RPA, on RPBE's structures run on Pd5Te6 (C2/m, #12), (110) slab (remark: relaxed again to an a axis 17% longer than its try's) finished: adsorption energy of H in the RPA = 0.37 eV
r²SCAN run on Hf3MnN (Cmcm), (130) surface (remark: on (130), O next to Hf, H to Hf and Mn) finished: energy of H2O's fragments side by side in r2SCAN = -3.40 eV
r2SCAN, harmonic run on Rb3AuSn4 (Pmmn) finished: lowest optical phonon at Γ (negative if imaginary) by r2SCAN = 20 cm⁻¹, highest phonon at Γ without the LO shift by r2SCAN = 183 cm⁻¹, lowest phonon among the waves that double the cell (negative if imaginary) by r2SCAN = 14 cm⁻¹, most imaginary phonon (negative, or 0 if there is none) by r2SCAN = 0 cm⁻¹, top of the phonon spectrum by r2SCAN = 183 cm⁻¹, mean phonon frequency by r2SCAN = 80 cm⁻¹
r²SCAN run on Ti2Ta3Mo4 (I4/mmm, #139) finished: formation energy = -0.09 eV/atom
HSE06 with spin-orbit coupling where it matters, averaged at 300 K, over all directions run on AgZn2InTe4 (I-4), carriers: holes finished: mean hole mass in HSE06 = 0.46 mₑ
r²SCAN run on Cu19Sn16 (P1, #1), (010) slab finished: surface energy = 0.89 J/m2
the study of a defect (r2SCAN, against HSE06's band edges) run on ZnSb2 (P4_32_12, #96), Sn on the Sb site (Sn_Sb) finished: defect's formation energy in mid-gap, under the growth that favours it = 0.64 eV
r²SCAN run on Cu2Au5In (I4/mmm, #139), (213) slab finished: surface energy = 0.95 J/m2
r²SCAN run on Co3ZnGa4 (Pmmm, #47) finished: bulk modulus = 146 GPa
r²SCAN run on GdSb2O4I (P2_1/c, #14) finished: bulk modulus = 46 GPa
HSE06 run on MgB2C2 (Pnnm, #58) finished: theoretical band gap = 2.24 eV
r2SCAN+rVV10 run on Cs2SnSe3 (C2/m, #12) finished: density = 4.38 g/cm³, energy above competing phases = -29 meV/atom, cohesive energy = 3.30 eV/atom